According to binary-encounter-Bethe (BEB) theory on G0W0 levels//ωB97X-D3(BJ), gaseous ZnClI (name: chloroiodozinc) (remark: this method missed its lab check) has a total electron ionization (EI) cross-section maximum of 11.4 Å².